Calculated properties

compound, space group, system, method, remark, result
SrLiZn, "P4/nmm, No. 129", on the lattice of SrMgZn, PBEsol, -, lowest optical-branch frequency at the BZ center (negative for an imaginary mode) 64.42 cm^-1
CsSrInBr6, "P312, No. 149", -, r2SCAN, without LO-TO splitting, ω_max(Γ) 180 cm^-1
MgZnS2, "R3m, No. 160", -, HSE06, -, computed Eg^dir 3.658 eV
Ir7Zn, Fm-3m, -, SOGGA, -, atomic volume 13.9 Å^3/atom
In2Ga4P3Sb3, "P3m1, No. 156", -, PBEsol, -, G_VRH 29.73 GPa; aggregate Young's modulus Y (VRH) 76.20 GPa; elastic stiffness c11 98.89 GPa; elastic stiffness c12 38.86 GPa; elastic stiffness c13 32.44 GPa; elastic stiffness c33 118.5 GPa
ZrReSi, "P-62m, No. 189", -, r2SCAN+D3(BJ)-ATM+SOC, -, E_f -0.84 eV atom⁻¹
V2NbMoC3, "R3m, No. 160", -, HSE06, -, E_f -0.41 eV atom⁻¹
MgPb3SnS5, "R3m, No. 160", -3.6% uniaxial strain along [0001], HSE06, -, computed Eg^dir 0.607 eV; strain energy Es 6.589 meV per atom; σ_uniaxial (tensile > 0) -2.321 GPa
Mo3S2SeTe3, "Cm, No. 8", -, r2SCAN+D3(BJ), -, computed Eg^dir 1.283 eV
Hf2ZrS4Se2, "P3m1, No. 156", -, r2SCAN+D3(BJ), -, harmonic average of the effective mass of holes over crystal directions 0.330 m_0
Y2O2Te, "I4/mmm, No. 139", +0.8% biaxial strain in the (110) plane, PBEsol, -, atomic volume 18.8 Å^3/atom
Al3PBi2, "P3m1, No. 156", -, r2SCAN+D3(BJ)-ATM, -, atomic volume 27.6 Å^3/atom